DFT results

We ran HSE06 on MgTiO2 [P-1] and found that its largest site-resolved magnetic moment is 1.07 μB and its magnetic polarization J is 0.00 T.
When MgCr(CO3)2 [I4/mcm] is calculated with r²SCAN+U+rVV10, the density ρ is 2.99 g/cm³ and the E_compound − E_competing phases is 227 meV/atom.
When Mg4HfN4 [R-3m] is calculated with r2SCAN, the heat of formation is -1.14 eV per atom.
We ran r²SCAN+U on NiPd2O3 [Cm] and found that its density ρ is 7.76 g/cm³, its E_compound − E_competing phases is 34 meV/atom and its DOS at the Fermi level is 0.19 per eV per atom.
We ran r2SCAN on Na3Mn2P3 [Pmma] and found that its heat of formation is -0.52 eV per atom.
We ran r²SCAN+rVV10 on Sr3PtTe4 [C2/m] and found that its magnetization M is 0.00 μB per atom.
We ran r²SCAN+rVV10 on GeSi2Te5 [P2_1/c] and found that its theoretical bandgap is 0.00 eV.
When GeSb4Te4 [P-3m1] is calculated with G0W0 from HSE06 with spin-orbit coupling, the signed inversion gap at the G0W0 level (negative when bands are inverted) is -0.55 eV, the class margin from G₀W₀ quasiparticle energies is 0.43 eV and the lasting inversion energy E_inv at the G_0W_0 level is -0.43 eV.
We ran r2SCAN on LiAgF4 [C2/m] and found that its density ρ is 4.31 g/cm³, its E_compound − E_competing phases is 10 meV/atom and its atomization energy per atom is 3.19 eV per atom.
When Co4Pd6Pt4Zn [I4/mmm] is calculated with PBEsol (remark: the magnetic order is undecided), the largest site-resolved magnetic moment is 1.89 μB, the magnetic polarization J is 0.53 T, the spin polarization ratio at the Fermi energy (absolute value) is 38 % and the energy of the lowest non-ferromagnetic order relative to the ferromagnetic state is 1 meV per magnetic atom.
When ZnHfRuO6 [P-421m] is calculated with r2SCAN (remark: the magnetic order is undecided), the largest site-resolved magnetic moment is 1.04 μB, the magnetic polarization J is 0.22 T, the spin polarization ratio at the Fermi energy (absolute value) is 100 % and the energy of the lowest non-ferromagnetic order relative to the ferromagnetic state is 2.5 meV per magnetic atom.
When Mo2Rh15Pd [P-6m2] is calculated with r2SCAN, the density ρ is 12.19 g/cm³, the atomization energy per atom is 5.48 eV per atom and the DOS at the Fermi level is 1.235 per eV per atom.
When BeH(BH4) [I2_12_12_1] is calculated with HSE06, the theoretical bandgap is 6.89 eV.
When MgGa2SiP4 [I-42m] is calculated with a fit to the RPA's screening (on r²SCAN's bands), the range-separation parameter of the model dielectric function is 1.22 Å⁻¹.
We ran r2SCAN on Ti6GaC [R-3] and found that its atomic volume is 15.5 Å3/atom.
We ran r2SCAN on AgAu2O4 [Cmmm] and found that its heat of formation is -0.11 eV per atom.
When Sr2HgSn [P4/mmm] is calculated with r²SCAN+rVV10, the magnetization M is 0.00 μB per atom.
We ran r2SCAN on potassium cyanide [P4_1] and found that its shear modulus of elasticity is 5 GPa and its Young's modulus (Y) is 14 GPa.
When Mg4Mn3Ga3 [Im-3] is calculated with r2SCAN, the largest site-resolved magnetic moment is 3.72 μB, the magnetic polarization J is 0.00 T, the spin polarization ratio at the Fermi energy (absolute value) is 0.00 % and the energy of the lowest non-ferromagnetic order relative to the ferromagnetic state is -181 meV per magnetic atom.
We ran r2SCAN on LiTlGe7 [P-43m] and found that its heat of formation is 0.08 eV per atom.
We ran r²SCAN+rVV10 on Mg3NiSb [P2_1/m] and found that its magnetization M is 0.00 μB per atom.
When the (118) surface of Zn3SnGe2Sb2Te2 [I-4m2] is calculated with r²SCAN+rVV10, the surface energy per unit area is 0.65 J/m2.
We ran PBEsol+DMFT at 600 K with a fixed double counting on CoNb4SiTe4 [Ibam] (double counting: fixed, bands: pbesol, kelvin: 600) and found that its magnetic-ion PDOS normalized to the total DOS at the poorer DMFT gap edge (0 when the gap is absent or determined by a wide band) is 0.00 %.
When BeSiSb2 [I-42d] is calculated with r²SCAN+rVV10, the theoretical bandgap is 0.58 eV.
When TaRh6Sb [P4/mmm] is calculated with r2SCAN, the atomic volume is 14.8 Å3/atom.
We ran r2SCAN on Co12Ni [R-3] and found that its magnetization M is 1.75 μB per atom.
We ran r2SCAN on Fe2ZnGa [P4/mmm] and found that its theoretical bandgap is 0.00 eV.
We ran r2SCAN on SrNi3B3 [P-1] and found that its magnetization M is 0.00 μB per atom.
When MnTiN [P4/nmm] is calculated with r2SCAN, the heat of formation is -1.21 eV per atom.
We ran r2SCAN on VCo3Pd2 (0001) [P-62m] and found that its surface energy per unit area is 1.93 J/m2.
We ran r2SCAN on Ti2O2(BO3) [Cmcm] (remark: the magnetic order is undecided) and found that its largest site-resolved magnetic moment is 0.37 μB, its magnetic polarization J is 0.14 T, its spin polarization ratio at the Fermi energy (absolute value) is 100 % and its energy of the lowest non-ferromagnetic order relative to the ferromagnetic state is 2 meV per magnetic atom.
When GeTeS [I2_12_12_1] is calculated with r²SCAN+rVV10, the magnetization M is 0.00 μB per atom.